Computed values

When Ta2NbVN4 (Pmm2) is calculated with r²SCAN+SOC, the volume is 10.3 Å³ per atom.

When Cs6OTe2 (P-3m1) is calculated with r²SCAN+D4 (remark: doubtful), the hole mass (harmonic mean over directions) is 1.678 m_e.

When HfPt6Si4 (P-6m2) is calculated with DFT-r2SCAN, the density of states within about 0.4 eV of the Fermi level is 0.279 states/eV per atom.

When BeZnGeTe4 (I-4) is calculated with r²SCAN0, the calculated smallest direct gap is 2.247 eV.